DFT results

Task: estimate the r2SCAN+rVV10 result for SiH₃(NiPr₂) on GaN(0001) with 75% of top Ga sites capped by NH₂ and 25% by NH₃ (molecular adsorption, coverage 0.95 nm⁻²) (remark: the slab has an unscreened polarization field).
Answer: substrate deformation energy E_def,sub 0.00 eV, E_def(adsorbate) 0.01 eV, interaction energy between the deformed adsorbate and the deformed surface -0.56 eV and non-local van der Waals contribution to the adsorption energy -0.40 eV